Calculated properties

At the r2SCAN+rVV10 level, the reaction O-H* + HfCl4 → O-HfCl3* + HCl on SiO₂ (amorphous, dried, strained exposed Si, 1.4 free OH/nm²) (1.45 nm² cell) (remark: one patch of a glass that a learned potential made; the slab has a lower form) shows a length of the new Hf-O bond in the product of 1.90 Å.